Simulation summary

[DFT (r2SCAN)] Ga5NiY (space group #123): density = 6.84 g/cm³, energy above competing phases = 23 meV/atom, cohesive energy = 3.76 eV/atom, states at Fermi level = 0.37 per eV per atom
[r²SCAN+rVV10] (NO2)8Rh(AsF6)7F6 (space group P-1): density = 3.29 g/cm³, energy above competing phases = -3 meV/atom, cohesive energy = 3.56 eV/atom
[r²SCAN+rVV10] MgCaS2 (space group #166): density = 2.67 g/cm³, energy above competing phases = 28 meV/atom, cohesive energy = 4.61 eV/atom
[r²SCAN+rVV10] CdCu2GeTeSe3 (space group #8): density = 5.84 g/cm³, energy above competing phases = 18 meV/atom, cohesive energy = 3.36 eV/atom
[r²SCAN+rVV10] In4Rb (space group #139): density = 5.99 g/cm³, energy above competing phases = -40 meV/atom, cohesive energy = 2.52 eV/atom, states at Fermi level = 0.26 per eV per atom
[DFT (r2SCAN)] MgCaSrP2 (space group #36): density = 2.86 g/cm³, energy above competing phases = -16 meV/atom, cohesive energy = 3.75 eV/atom
[r²SCAN+rVV10] Ce2SbTe (space group P4/mmm): density = 6.60 g/cm³, energy above competing phases = 0 meV/atom, cohesive energy = 5.06 eV/atom, states at Fermi level = 0.62 per eV per atom
[r²SCAN+rVV10] CuYSrTe3 (space group #63): density = 5.87 g/cm³, energy above competing phases = -18 meV/atom, cohesive energy = 4.41 eV/atom
[revTPSS] TaN (space group P-62m): density = 14.30 g/cm³, states at Fermi level = 0.09 per eV per atom; vs measured: density 14.36 g/cm³ (hexagonal, theoretical density)
[r²SCAN+U] Cr7Nd8SbO24 (space group #2): density = 6.97 g/cm³
[DFT (r2SCAN)] Co11TiSm (space group #44): density = 8.62 g/cm³, energy above competing phases = 9 meV/atom, states at Fermi level = 0.73 per eV per atom
[DFT (r2SCAN)] Ti2MgCaO6 (space group #146): density = 3.84 g/cm³, energy above competing phases = 33 meV/atom, cohesive energy = 6.33 eV/atom
[DFT (r2SCAN)] Ca3Ni2In3 (space group C2/m): density = 5.10 g/cm³, energy above competing phases = 25 meV/atom, cohesive energy = 3.25 eV/atom, states at Fermi level = 0.45 per eV per atom
[r²SCAN+rVV10] LiGaO2 (space group Pna21): density = 4.25 g/cm³, energy above competing phases = -75 meV/atom, cohesive energy = 4.84 eV/atom; vs measured: density 4.19 g/cm³ (orthorhombic, class 2mm)
[r²SCAN+rVV10] BiIn2AsS6 (space group Cm): density = 5.08 g/cm³, energy above competing phases = 51 meV/atom, cohesive energy = 3.41 eV/atom
[DFT (r2SCAN)] Co7Mn (space group #229): density = 8.60 g/cm³, energy above competing phases = -12 meV/atom, cohesive energy = 4.61 eV/atom, states at Fermi level = 0.72 per eV per atom
[r²SCAN+rVV10] Sn4In7Cd4NiAs16 (space group #82): density = 5.67 g/cm³, energy above competing phases = 48 meV/atom, cohesive energy = 3.08 eV/atom, states at Fermi level = 0.05 per eV per atom
[DFT-PBEsol] AgIrBaH6 (space group #216): density = 7.03 g/cm³
[DFT-PBEsol] ZrLa3O (space group #221): density = 6.95 g/cm³, energy above competing phases = 91 meV/atom, states at Fermi level = 1.02 per eV per atom
[r²SCAN+rVV10] PdCu2Te6 (space group #162): density = 7.79 g/cm³, energy above competing phases = 21 meV/atom, cohesive energy = 3.21 eV/atom, states at Fermi level = 0.49 per eV per atom
[DFT (r2SCAN)] TbAgTe2 (space group P-421m): density = 7.23 g/cm³, energy above competing phases = 2 meV/atom
[r²SCANh] Zn16MgTl15Li16S32 (space group #1): density = 5.21 g/cm³, energy above competing phases = 67 meV/atom
[DFT (r2SCAN)] AlLa3O6 (space group #36): density = 5.76 g/cm³, energy above competing phases = 23 meV/atom, cohesive energy = 6.87 eV/atom
[r²SCAN+rVV10] Ruddlesden–Popper TiLaKO4: density = 4.91 g/cm³, energy above competing phases = -23 meV/atom, cohesive energy = 6.38 eV/atom